rev-vdW-DF2//r2SCAN+rVV10 run on amorphous HfO2 with 6.7 OH per 100 Å² of surface, reaction [C6H5FN]* + HfCl4 → Cl* + [C6H5FN]HfCl3 at a full inhibitor layer of FC6H4NH2 (bound by FC6H4NH2 + OH* → C6H5NF* + H2O; 3.3 per nm²), 1.19 nm² supercell (remark: not checked against measurements; one patch of a glass that a learned potential made) finished: E(separated products) − E(separated reactants) = 0.02 eV
optB88-vdW//r2SCAN+rVV10 run on amorphous MoO3 with 4.1 OH per nm² (a model of molybdenum's native oxide), reaction Hf(NMe2)4 → Hf(NMe2)3* + NMe2* (Hf(NMe2)4 = tetrakis(dimethylamido)hafnium) at a full inhibitor layer of pyridine (bound by pyridine → C5H4N* + H*; 2.0 per nm²), 1.46 nm² cell (remark: not checked against measurements; a structure isn't fully relaxed; a surface atom is drawn up, over an unknown barrier; one patch of a glass that a learned potential made) finished: energy of the adsorbed products relative to the separated reactants = -2.01 eV